First-principles data

When In substituting for Cd (In_Cd) in Mg2Ag3Cd3 [P-6m2, hexagonal] (substituted fraction x = 1/9) is calculated with DFT-r2SCAN, the substitution energy is 0.0 eV.
We ran SOGGA on Sr2Pt2Al3(100) surface [C2/m, monoclinic] (9.7 Å thick film) (remark: doubtful: it includes the strain energy of another functional's geometry) and found that its surface energy is 1.2 J/m2.
We ran DFT-PBEsol on a neutral Y vacancy in Y2RhPd [P4/mmm] (32-atom cell) and found that its density of states within about 0.4 eV of the Fermi level is 0.534 states/eV per atom.
We ran r²SCAN+SOC on Bi substituting for Hg in CdHgSTe [I212121] (1 in 8) (remark: doubtful: it includes the strain energy of another functional's geometry) and found that its substitution energy is 1.2 eV.
We ran DFT-HSE06 on the (100) surface of La2Mn2O3Se2 [I4/mmm] (6.0 Å film) (remark: not the ground state; doubtful: it includes the strain energy of another functional's geometry) and found that its surface energy is 1.0 J/m2.
We ran DFT-PBEsol on NaAg2AsO4 [I-42m, tetragonal] and found that its lowest optical phonon at the zone centre (negative if imaginary) is 24.36 cm⁻¹.
We ran DFT-r2SCAN on Mg5YAg6(001) surface [P2/m, monoclinic] (14.2 Å thick film) and found that its surface energy is 0.9 J/m2.
When Nb5Mn(101) surface [P4/mmm, tetragonal] (9.1 Å thick film) is calculated with DFT-r2SCAN, the work function is 3.6 eV.
We ran DFT-HSE06 on YB2C [Pbam, orthorhombic] and found that its computed band gap is 0.0 eV.
When neutral antisite Mn on the Pd sublattice (Mn_Pd) (next to 2 Mn and 10 Pd) in MnPd8 [I4/mmm, tetragonal] (in the manganese-rich limit, using a cell of 27 atoms) is calculated with DFT-PBEsol, the formation energy is -0.6 eV.
When neutral antisite Pd on the Si sublattice (Pd_Si) (5-fold site) in ZrPd2Si2 [Cmc2_1, orthorhombic] (30-atom simulation cell, with respect to the elemental phases) is calculated with DFT-HSE06 (remark: doubtful: it includes the strain energy of another functional's geometry), the formation energy is 1.6 eV.
When Si substituting for Bi (Si_Bi) in In3Bi3Se8 [R-3m, rhombohedral] (substituted fraction x = 1/6) is calculated with BEEF-vdW, the density of states within about 0.4 eV of the Fermi level is 0.224 states/eV per atom.